DFT results

Q: What does r2SCAN shifted to the HSE06 gap give for γ-CaO4S (P6222)?
A: The static refractive index n(0) is 1.55, the electronic dielectric constant is 2.41, the refractive index at a wavelength of 589 nm is 1.56, the birefringence Δn at long wavelengths is 0.036, the Δn at 589 nm is 0.038 and the Abbe coefficient is 77.
Experiment gives it a refractive index of 1.505 (soluble anhydrite). Experiment gives CaO4S (anhydrite, Cmcm) an electronic permittivity of 2.5 (polycrystal, optical frequencies) and a size of the birefringence of 0.044 (at 589 nm).